Computed values

r²SCAN+rVV10 with HSE06 band edges run on Cm AlGa3N4(010) [wurtzite (11-20)]/Pnnm FeSe2(001) stack finished: VBO (AlGa3N4 relative to FeSe2) = -1.09 eV, CBO (AlGa3N4 relative to FeSe2) = 1.09 eV
hybrid DFT (HSE06) run on baddeleyite-type HfO2, complex of a native oxygen interstitial and a substitutional niobium impurity at the hafnium site finished: net magnetic moment of the defect with charge +2 = 1 Bohr magnetons, net magnetic moment of the defect with charge -1 = 0 Bohr magnetons, net magnetic moment of the defect with charge -2 = 1 Bohr magnetons
DFT (r2SCAN) run on Ga7Ir2Mg3 [C2/c], 193Ir Mössbauer effect finished: quadrupole splitting (QS) at the Ir site = -0.78 mm/s, Vzz at the Ir nucleus = -4.75 ×10²¹ V/m², Ir-site field-gradient asymmetry parameter = 0.64
DFT (r2SCAN) run on Au2IrLa4 [C2/m] finished: Vzz at the Ir nucleus = 20.6 ×10²¹ V/m², Ir-site field-gradient asymmetry parameter = 0.28, unsigned quadrupole coupling constant (QCC) of Ir = 406 MHz, highest ν_NQR(Ir) = 206 MHz, Vzz at the Au nucleus = 25.6 ×10²¹ V/m², Au-site field-gradient asymmetry parameter = 0.54
HSE06 with spin–orbit coupling run on I2OSr2 [Ibam], free holes finished: maximum S²σ/τ at 300 K = 7.9 ×10¹⁰ W/(m K² s), maximum S²σ/τ at 600 K = 15 ×10¹⁰ W/(m K² s), maximum S²σ/τ at 900 K = 17 ×10¹⁰ W/(m K² s)
r²SCAN with spin–orbit coupling run on BFeLaN [P4/nmm] finished: MAE per unit volume = 0.33 MJ/m³, magnetic anisotropy energy (MAE) = 0.11 meV per magnetic atom
HSE06 with spin–orbit coupling run on kyawthuite (BiO4Sb) [C2/c], free holes finished: thermopower at 900 K for a doping level of 1e+18 cm⁻³ = 846 μV/K, thermopower at 900 K for a doping level of 1e+19 cm⁻³ = 647 μV/K, thermopower at 900 K for a doping level of 1e+20 cm⁻³ = 449 μV/K, thermopower at 900 K for a doping level of 1e+21 cm⁻³ = 249 μV/K
r²SCAN with spin–orbit coupling run on MnPt3Te8 [R-3m] finished: MAE per unit volume = 0.42 MJ/m³, magnetic anisotropy energy (MAE) = 0.87 meV per magnetic atom
DD-RSH-CAM run on Ag2Cd3P10 [R3m], P vacancy, site 9b at 0.18 0.82 0.24 finished: (1+/0) donor level above the valence band = 1.02 eV, donor ionization energy (1+/0) = 0.45 eV, acceptor ionization energy (0/1-) = 1.13 eV, (0/1-) acceptor level below the conduction band = 0.34 eV
r²SCAN with spin–orbit coupling run on MnPt12Zn3 [P4/mmm] finished: mL(Mn) with spins along the c direction = 0.025 Bohr magnetons, μ_orb of Mn (spins ∥ a) = 0.030 Bohr magnetons
HSE06 with spin–orbit coupling run on Cs2Cd(SeO3)2 [R-3m], holes (remark: The holes are so heavy that they may hop rather than move in bands, which the calculation assumes) finished: thermopower at 900 K for a doping level of 1e+18 cm⁻³ = 875 μV/K, thermopower at 900 K for a doping level of 1e+19 cm⁻³ = 676 μV/K, thermopower at 900 K for a doping level of 1e+20 cm⁻³ = 478 μV/K, thermopower at 900 K for a doping level of 1e+21 cm⁻³ = 277 μV/K
DFT (r2SCAN) run on Cs2F5KORh [I4mm] finished: me* = 9.30 mₑ
DFT (r2SCAN) run on IrSn2Sr [P21/m] finished: Vzz at the Ir nucleus = 4.13 ×10²¹ V/m², Ir-site field-gradient asymmetry parameter = 0.85
DFT (r2SCAN) run on Ga2SnZr5 [I4/mcm] finished: magnetic ordering (Curie) temperature = 200 K, mean-field critical temperature = 379 K, Curie–Weiss temperature = 371 K
DFT (r2SCAN) run on AgAuGa2Sr [Imm2] finished: Ag-site field-gradient asymmetry parameter = 0.39
r²SCAN with spin–orbit coupling run on Cl6LiNa2V [R3] finished: MAE per unit volume = -0.12 MJ/m³, magnetic anisotropy energy (MAE) = -0.17 meV per magnetic atom